CH3-precovered (7.9 nm⁻²), Si-terminated TaSi2(10-12) with adsorbed CH2, 1.53 nm² cell | rev-vdW-DF2 (remark: the surface itself rearranges; an adsorbed state may be short-lived; the layer has a lower arrangement that the search missed) | shortest interfacial C–Si bond, adsorbate C to surface Si: 1.90 Å | shortest interfacial C–Ta bond, adsorbate C to surface Ta: 2.49 Å | shortest interfacial H–Ta bond, adsorbate H to surface Ta: 2.08 Å | longest intra-adsorbate C-H bond length: 1.16 Å
CH3CH(CH2)NC(CH3)NCH(CH3)CH3 on the Ni/Si-terminated NiSi(010) surface (b < a < c setting) | rev-vdW-DF2 | shortest interfacial C–Si bond, adsorbate C to surface Si: 1.93 Å | shortest interfacial N–Si bond, adsorbate N to surface Si: 1.85 Å | r_max(C–C), adsorbate-internal bonds: 1.53 Å | longest intra-adsorbate C-N bond length: 1.51 Å
CH3 adsorbed on Si-terminated PtSi(011) (b < a < c) precovered with 15.8 Si nm⁻², 1.58 nm² cell | rev-vdW-DF2 (remark: the surface itself rearranges; the layer rearranges into a lower form than its reference; the search may have missed a lower arrangement of the layer) | shortest interfacial C–Si bond, adsorbate C to surface Si: 1.89 Å | d(C–H) in the adsorbate: 1.10 Å